First-principles data

Cr2O3 [R-3c] by r2SCAN -> bulk elastic modulus 234 GPa; vs lab value: bulk modulus 238 GPa (eskolaite (corundum), 298 K, isothermal, K' fixed at 4)
Cs₂NaAlF₆ (cesium sodium aluminum fluoride) [#225] by r2SCAN -> calculated bandgap 8.01 eV
ordered Sr₀.₅Ca₀.₅VO₃ [#26] by r2SCAN -> magnitude of the largest tight-binding hopping matrix element of the frontier d bands 0.281 eV, frontier d-level spread 0.02 eV, energy width W of the d bands nearest the Fermi level 2.31 eV, electronic dimensionality from the connectivity of the dominant hopping integrals 3
MgSi3 [Pbcm] by r2SCAN -> calculated bandgap 0.26 eV